crystal & system & functional & remark & local s spin magnetization inside the PAW sphere [electrons] & p-orbital spin population in the atom's PAW sphere [electrons] & d contribution to the atomic spin moment inside the PAW sphere [electrons] \\
\hline
glassy InGaZnO4 & Zn atom (neighbours O at 1.90, 1.90, 1.97 and 2.12 Å; nearest metal Zn at 2.78 Å; 4.67 Å from the defect) at an O vacancy (charge +1; the missing O was bonded to 2 Ga and 1 Zn; nearest metals Ga at 2.3 Å, Zn at 2.7 Å, Ga at 3.2 Å, Ga at 3.3 Å and Zn at 3.5 Å) & HSE06 on r2SCAN geometries & a learned potential made the glass; this form is never the stable one in HSE06 & -0.003 & -0.002 & 0.007 \\